First-principles data

Compound  Symmetry  System  Functional  Result
ScAgZnAl  F-43m  (110) surface, 9.1 Å film  r2SCAN  average distance from each atom to its closest neighbor 2.764 Å; film thickness measured between the outermost atomic centers 7.571 Å; minimum interatomic distance 2.719 Å
lanthanum platinum arsenide LaPtAs  P-6m2, no. 187  (11-20) facet, 10.8 Å thick film  r2SCAN  average distance from each atom to its closest neighbor 2.690 Å; film thickness measured between the outermost atomic centers 9.033 Å; minimum interatomic distance 2.491 Å
InGa3TeSe3  Cm  sheet, 2 layers  HSE06+D3  average distance from each atom to its closest neighbor 2.516 Å; out-of-plane distance between the outermost atoms 13.79 Å; mean interlayer distance 8.549 Å
RhNiAl2 intermetallic  Fm-3m, no. 225  (110) facet, 8.3 Å thick film  r2SCAN  average distance from each atom to its closest neighbor 2.477 Å; film thickness measured between the outermost atomic centers 6.411 Å; minimum interatomic distance 2.416 Å
Y4HfN5  I4/m  (110) surface, 16.0 Å film  r2SCAN  average distance from each atom to its closest neighbor 2.289 Å; film thickness measured between the outermost atomic centers 14.83 Å; minimum interatomic distance 2.099 Å
GaAlSb2  Pmn21  (100) surface, 8.7 Å film  HSE06  average distance from each atom to its closest neighbor 2.637 Å; film thickness measured between the outermost atomic centers 7.038 Å; minimum interatomic distance 2.614 Å
lanthanum cobalt palladium phosphide LaCoPdP2  P4/nmm, no. 129  (110) facet, 6.2 Å thick film  r2SCAN  average distance from each atom to its closest neighbor 2.427 Å; film thickness measured between the outermost atomic centers 4.328 Å; minimum interatomic distance 2.181 Å
La2SeF2Cl2  R-3m, no. 166  free-standing 2D crystal, 1L nanosheet  HSE06+D3  average distance from each atom to its closest neighbor 2.682 Å; out-of-plane distance between the outermost atoms 7.648 Å; a-axis lattice constant 4.179 Å
MnPt2Ni9 intermetallic  P-3m1, no. 164  (0001) facet, 12.4 Å thick film  PBEsol  average distance from each atom to its closest neighbor 2.486 Å; film thickness measured between the outermost atomic centers 10.31 Å; minimum interatomic distance 2.464 Å
Mo6Ag intermetallic  Fmmm, no. 69  (010) facet, 11.0 Å thick film  r2SCAN  average distance from each atom to its closest neighbor 2.640 Å; film thickness measured between the outermost atomic centers 9.137 Å; minimum interatomic distance 2.526 Å
Cd3STe2  P3m1, no. 156  (11-20) facet, 8.9 Å thick film  HSE06  average distance from each atom to its closest neighbor 2.643 Å; film thickness measured between the outermost atomic centers 7.523 Å; minimum interatomic distance 2.475 Å
wurtzite-derived Mg2SbN3  -  (110) facet, 10.2 Å thick film  HSE06  average distance from each atom to its closest neighbor 1.973 Å; film thickness measured between the outermost atomic centers 8.555 Å; minimum interatomic distance 1.901 Å
strontium cadmium germanide SrCd2Ge2  I4/mmm, no. 139  (100) facet, 6.7 Å thick film  r2SCAN  average distance from each atom to its closest neighbor 2.789 Å; film thickness measured between the outermost atomic centers 4.903 Å; minimum interatomic distance 2.461 Å
CaRhIrSn2 intermetallic  P4/nmm, no. 129  (100) facet, 6.6 Å thick film  r2SCAN  average distance from each atom to its closest neighbor 2.698 Å; film thickness measured between the outermost atomic centers 4.726 Å; minimum interatomic distance 2.523 Å
Mg3La3Pt2Pd intermetallic  P-62m, no. 189  (10-10) facet, 6.6 Å thick film  r2SCAN  average distance from each atom to its closest neighbor 2.820 Å; film thickness measured between the outermost atomic centers 5.348 Å; minimum interatomic distance 2.685 Å
Fr2WOCl5  I4mm, no. 107  (100) facet, 3.6 Å thick film  r2SCAN  average distance from each atom to its closest neighbor 2.509 Å; film thickness measured between the outermost atomic centers 3.385 Å; minimum interatomic distance 1.702 Å
RbSbF3Br  P-1  (010) surface, 20.4 Å film  HSE06  average distance from each atom to its closest neighbor 2.286 Å; film thickness measured between the outermost atomic centers 18.88 Å; minimum interatomic distance 1.926 Å
titanium rhodium nickel boride Ti2Rh4Ni2B  I4/mmm, no. 139  (101) facet, 17.7 Å thick film  r2SCAN  average distance from each atom to its closest neighbor 2.123 Å; film thickness measured between the outermost atomic centers 15.55 Å; minimum interatomic distance 1.906 Å
V5Ir  Cmmm  (100) surface, 8.5 Å film  r2SCAN  average distance from each atom to its closest neighbor 2.515 Å; film thickness measured between the outermost atomic centers 6.389 Å; minimum interatomic distance 2.463 Å
ordered Zr0.8Ti0.2Zn  P4/mmm, no. 123  (110) facet, 9.2 Å thick film  r2SCAN  average distance from each atom to its closest neighbor 2.802 Å; film thickness measured between the outermost atomic centers 7.102 Å; minimum interatomic distance 2.642 Å
titanium gallium carbide Ti3GaC  C2/m, no. 12  (110) facet, 11.8 Å thick film  r2SCAN  average distance from each atom to its closest neighbor 2.142 Å; film thickness measured between the outermost atomic centers 11.00 Å; minimum interatomic distance 1.965 Å
NiNb2S4Se2  C2/m, no. 12  free-standing 2D crystal, 1L nanosheet  r2SCAN+D3(BJ)  average distance from each atom to its closest neighbor 2.344 Å; out-of-plane distance between the outermost atoms 3.417 Å; a-axis lattice constant 3.319 Å; b lattice parameter 17.89 Å
Ni2AgIn intermetallic  P-3m1, no. 164  (10-10) facet, 14.6 Å thick film  r2SCAN  average distance from each atom to its closest neighbor 2.511 Å; film thickness measured between the outermost atomic centers 13.29 Å; minimum interatomic distance 2.402 Å
ordered In0.5GaAl0.5Se3  C2/c, no. 15  (001) facet, 13.0 Å thick film  r2SCAN  average distance from each atom to its closest neighbor 2.415 Å; film thickness measured between the outermost atomic centers 12.55 Å; minimum interatomic distance 2.300 Å
manganese nickel fluoride MnNiF6  R-3, no. 148  (11-20) facet, 4.9 Å thick film  r2SCAN  average distance from each atom to its closest neighbor 1.789 Å; film thickness measured between the outermost atomic centers 4.615 Å; minimum interatomic distance 1.726 Å
FeZn2 intermetallic  Cmcm, no. 63  (001) facet, 10.5 Å thick film  r2SCAN  average distance from each atom to its closest neighbor 2.557 Å; film thickness measured between the outermost atomic centers 8.888 Å; minimum interatomic distance 2.448 Å
Sc2NiIn2Sn4 intermetallic  Cmmm, no. 65  (110) facet, 12.4 Å thick film  r2SCAN  average distance from each atom to its closest neighbor 2.766 Å; film thickness measured between the outermost atomic centers 11.67 Å; minimum interatomic distance 2.574 Å
Ag2Zn8Ga  C2/m  (001) surface, 6.3 Å film  r2SCAN  average distance from each atom to its closest neighbor 2.591 Å; film thickness measured between the outermost atomic centers 5.314 Å; minimum interatomic distance 2.570 Å
Zr4ZnGa  P4/mcc  (101) surface, 8.2 Å film  r2SCAN  average distance from each atom to its closest neighbor 2.772 Å; film thickness measured between the outermost atomic centers 6.752 Å; minimum interatomic distance 2.562 Å
SrAu3 intermetallic  R-3m, no. 166  (10-10) facet, 12.1 Å thick film  r2SCAN  average distance from each atom to its closest neighbor 2.849 Å; film thickness measured between the outermost atomic centers 10.55 Å; minimum interatomic distance 2.705 Å
Hf2Ru intermetallic  P4/mmm, no. 123  (101) facet, 12.3 Å thick film  r2SCAN  average distance from each atom to its closest neighbor 2.756 Å; film thickness measured between the outermost atomic centers 10.92 Å; minimum interatomic distance 2.558 Å
Mg4CuZn  I422  (100) surface, 13.1 Å film  r2SCAN  average distance from each atom to its closest neighbor 2.677 Å; film thickness measured between the outermost atomic centers 11.69 Å; minimum interatomic distance 2.576 Å